DFT results

1. Cd5Sn3Se8 [R-3m], +3% biaxial strain in the (0001) plane: DFT-PBEsol lowest zone-center optical phonon frequency (negative if imaginary) 37.83 cm⁻¹